We ran HSE06 hybrid DFT on orthorhombic Mg₃MoN₄ [No. 31] (-0.75% (010) biaxial strain) and found that its calculated direct band gap is 4.405 eV, its elastic strain energy is 0.998 meV atom⁻¹ and its ⟨σ_∥⟩ (tension positive) is -1.529 GPa.

When rhombohedral B₂PAs [No. 160] (-1.2% (101̄0) biaxial strain) is calculated with DFT (PBEsol), the lowest zone-center optical phonon frequency (negative if imaginary) is 174.1 1/cm, the average ε_∞ is 9.591 and the direction-averaged n(0) is 3.097.

When tetragonal RePt₂ [No. 141] is calculated with DFT (PBEsol), the density of states within about 0.4 eV of the Fermi energy is 0.959 states/eV per atom.

When cubic Ge₃P₄ [No. 215] is calculated with DFT (PBEsol), the G_H is 43.42 GPa, the VRH Young's modulus is 105.0 GPa, the elastic constant C11 is 104.5 GPa, the elastic constant C12 is 37.96 GPa, the elastic constant C44 is 51.90 GPa and the Voigt-Reuss-Hill Poisson ratio ν_VRH is 0.209.

When rhombohedral ordered Sb₂S₀.₅Se₁.₅Te [No. 160] is calculated with sX-LDA, the calculated direct band gap is 0.540 eV.

When Sc2Al3P3S3 [Pmm2] is calculated with PET-OMat-S (machine-learned potential), the average volume per atom is 24 Å³ per atom.

When Cd3In [Pm-3m] (+0.8% biaxial strain in the (001) plane) is calculated with WC, the density of states within about 0.2 eV of the Fermi energy is 0.358 states/eV per atom, the mean magnitude of the group velocity on the Fermi surface is 13.83 10⁵ m/s and the ⟨σ_∥⟩ (tension positive) is 0.760 GPa.

We ran AM05 on hexagonal Ta₂VRu₃ [No. 194] and found that its density of states within about 0.4 eV of the Fermi energy is 1.061 states/eV per atom.